First-principles data

Task: estimate the optB88-vdW result for a (100) slab of Zr2PtGe2 (P4/mbm, tetragonal) (6.5 Å thick film) (remark: doubtful: it includes the strain energy of another functional's geometry).
Answer: surface energy 1.51 J/m²

Q: What does optB86b-vdW give for an ultrathin sheet of Cu2MoSe4 (I-42m, tetragonal) (1-layer-thick film)?
A: The ionization energy is 5.34 eV.

Task: estimate the optB88-vdW result for the point defect Bi_P in PdWP2 (P63/mmc, hexagonal) (1/16 substitution) (remark: doubtful: it includes the strain energy of another functional's geometry).
Answer: substitution energy 2.33 eV

Task: estimate the r²SCAN result for the point defect Br_Te in Ir2AuTe4 (Fd-3m, cubic) (1/32 substitution).
Answer: substitution energy 0.40 eV

Q: What does r2SCAN+SOC give for Hf substituting for Sn in L12 Ni3Sn (Pm-3m) (1 in 8)?
A: The substitution energy is -1.37 eV.

Q: What does r²SCAN give for Mg5STe2Se2 (Cm)?
A: The formation energy is -1.32 eV per atom.

Q: What does TM give for a (101) slab of Mg4NiCu (P4/mcc, tetragonal) (4.0 Å thick film) (remark: doubtful: it includes the strain energy of another functional's geometry)?
A: The surface energy is 1.25 J/m².

Q: What does HSE give for the point defect v_Mn (q = 0) (13-fold site) in Mn6BGe2 (P-62m, hexagonal) (27-atom cell, μ_i = μ_i(pure element)) (remark: doubtful: it includes the strain energy of another functional's geometry)?
A: The formation energy is 0.94 eV.